Computed values

1. the reaction SiC* → C* + Si* on Ru(0001): non-spin-polarized r²SCAN+rVV10//rev-vdW-DF2 (remark: the same calculation in rev-vdW-DF2 missed its lab check; these minima needn't be the lowest) E$_{TS}$ − E$_{min}$, with min the local minimum just before the transition state 0.389 eV, E$_{a}$,rev from the local minimum directly following the TS 0.490 eV